- MgCuO2 (P-6m2): DFT (r2SCAN) magnetic moment per atom 0.1 μB/atom
- Mg2 O5 Zn3 (Cm, no. 8), biaxial ε<sub>∥</sub> = -1.2%, (001) plane: DFT (r2SCAN) a-axis lattice constant 10.54 Å, unit-cell edge length b 3.194 Å, lattice parameter c 7.910 Å, theoretical density 4.597 g/cm³, average nearest-neighbor distance 1.961 Å, shortest O–neighbor distance in the first coordination shell 1.952 Å
- Co5 Pd3 Si8 (Cm, no. 8), +3% axial strain in the [100] direction: DFT (PBE) mean atomic volume 13 Å³/atom
- zinc-blende ScN (F-43m): LDA+SOC calculated smallest direct gap 2.293 eV; vs lab value: ScN (rock-salt, Fm-3m): smallest direct gap = 2.1 eV